First-principles data

[PET-MAD-S 1.6 (machine-learned potential)] zinc blende cadmium(II) selenide [F4̄3m, #216]: compression modulus = 48 GPa; vs experiment: CdSe (P63mc): bulk modulus 53 GPa
[rev-vdW-DF2] RbTlF₂ [Pmma, #51], 4 + 4 superlattice: mh* (harmonic average over directions) = 0.976 m0
[SevenNet-0 (machine-learned potential)] Ti₂Fe₂Ni₂GaAl [P4̄m2, #115]: ΔHf = -0.57 eV per atom
[r²SCAN] BaSiGe [P2/c], 2 + 2 superlattice: mean density of states in a window of roughly ±0.4 eV centred on EF = 0.209 states/eV per atom
[SevenNet-l3i5 (machine-learned potential)] Sc₂NiRuGa₂ [Pmma, #51], 2 + 2 superlattice: ΔHf = -0.60 eV per atom
[optPBE-vdW] La₂CuAuIn₂Ga₄ [Pmm2, #25], 1 + 1 superlattice: computed E_gap = 0.00 eV
[PET-OMAD-S (machine-learned potential)] ZrPd₂Ga [P6₃/mmc, #194]: ΔHf = -0.79 eV per atom
[r2SCAN+rVV10] Sb₂S₂Te, free-standing 2D crystal: ΔHf = -0.13 eV per atom
[MACE-MPA-0 (machine-learned potential)] VWNi8 [Pmmn], 2 + 2 superlattice: ΔHf = -0.06 eV per atom
[TPSSh] ordered La₂Se₁.₅S₁.₅ [Pm, #6], 1 + 1 superlattice: median optical transition energy = 5.471 eV
[HSE06] InN (indium mononitride) [P4₂/mnm, #136]: cell length a = 6.052 Å, unit-cell edge length c = 3.538 Å, mass density = 6.603 g/cm^3, nearest-neighbor distance averaged over all atoms = 2.128 Å, average distance from In to its 4 nearest neighbors = 2.159 Å; vs experiment: InN (wurtzite, P63mc): density 6.88 g/cm³ (300 K)
[r²SCAN] ordered Sn₀.₅Ge₀.₅S₂ [P222₁, #17], 2 + 2 superlattice: average volume per atom = 26.3 A^3/atom
[LDA] Zn₂Cd₂SeTe₃ [R3m, #160], 4 + 4 superlattice (remark: doubtful: it includes the strain energy of another functional's geometry): ΔHf = -0.27 eV per atom
[HSE06] Zn2C [Fm-3m]: mass density = 6.819 g/cm^3, nearest-neighbor distance averaged over all atoms = 2.243 Å, cell length a = 5.181 Å, average distance from Zn to its 4 nearest neighbors = 2.243 Å
[r²SCAN] CuNi [P-6m2], 3 + 3 superlattice: mean density of states in a window of roughly ±0.4 eV centred on EF = 0.857 states/eV per atom, spin polarization P close to the Fermi level = -63.81 %, largest atomic spin magnetic moment = 0.783 Bohr magnetons
[optB88-vdW] CoCu₂ [Cmcm, #63]: mean density of states in a window of roughly ±0.4 eV centred on EF = 0.973 states/eV per atom, spin polarization P close to the Fermi level = -63.48 %, largest atomic spin magnetic moment = 1.393 Bohr magnetons
[HSE06] Ba₂MoWO₈ [P2/c, #13], 2 + 2 superlattice: ΔHf = -2.66 eV per atom
[r²SCAN] LaLuV₂O₈ [I4̄m2, #119], 1 + 1 superlattice: average volume per atom = 14.0 A^3/atom
[r²SCAN] CuInSeS [Pm, #6], 2 + 2 superlattice: ΔHf = -0.60 eV per atom
[r²SCAN] CsRbHfF4Br2 [P2/m], 2 + 2 superlattice: electron band mass = 2.58 m0
[r²SCAN] Rb₆TeSe₅ [P31m, #157]: ΔHf = -1.09 eV per atom
[PBEsol+DMFT] Li2MnCl4 [Cmmm]: largest long-lived d-shell local moment in the paramagnetic state = 4.854 Bohr magnetons, max. instantaneous d moment = 4.868 Bohr magnetons
[PBEsol] ordered Sc₀.₅In₀.₅N [Pmm2, #25], 3 + 3 superlattice (remark: doubtful): static dielectric constant κ = 12.8
[r²SCAN] GdYIn₂Al₄ [P4/mmm, #123], 2 + 2 superlattice (remark: doubtful: it includes the strain energy of another functional's geometry): ΔHf = -0.41 eV per atom